Calculated properties

* orthorhombic Ta<sub>3</sub>Nb<sub>3</sub>B<sub>4</sub> [Amm2, no. 38]: r²SCAN resistivity–mean free path product along the worst axis 18.0 ×10⁻¹⁶ Ω m²
* tetragonal Nb<sub>6</sub>PdPt [I4/mmm, no. 139]: r²SCAN resistivity–mean free path product along the worst axis 11.8 ×10⁻¹⁶ Ω m²
* orthorhombic Y<sub>2</sub>IrSi [Amm2, no. 38]: r²SCAN resistivity–mean free path product along the worst axis 57.7 ×10⁻¹⁶ Ω m²
* orthorhombic Mn<sub>2</sub>As [Pnma, no. 62]: r²SCAN resistivity–mean free path product along the worst axis 61.7 ×10⁻¹⁶ Ω m², spin polarisation of the current 36 %